First-principles data

(Al, P)-codoped t-HfO2 (P42/nmc) with dopants on 9.38% and 9.38% of cation sites, respectively, zero stress, one Hf26Al3P3O64 special quasirandom structure (SQS)
functional: r2SCAN+rVV10
remark: the tetragonal cell is distorted, and is tetragonal only on average; the cell is held, and may deform if free
effective polar phonon frequency: 241 cm-1

tetragonal P42/nmc Hf0.5Zr0.5O2 with Al substituting 6.25% of the cation sites and Cl substituting 3.12% of the anion sites, zero stress, one Hf15Zr15Al2O62Cl2 special quasirandom structure (SQS)
functional: r2SCAN+rVV10
remark: the tetragonal cell is distorted, and is tetragonal only on average; the cell is held, and may deform if free
effective polar phonon frequency: 175 cm-1